## YScInN$_{3}$ (space group Imm2), (0 1 0) face, 9.4 Å slab
PBEsol results
surface energy γ: 1.0 J/m2